| crystal | system | theory | remark | +4/+2 trap level above the ZnO valence band edge [eV] |
|---|---|---|---|---|
| O vacancy with added 2 H near the interface of amorphous Al2O3 on ZnO(11-20) | depth in ZnO = 0.5 Å, relative to interface 1 | DFT-HSE06 | one site in one model; the passivant doesn't stay bonded at the defect; a nearby site is lower; a lower state of another sort isn't counted; this method missed its lab check | 1.29 |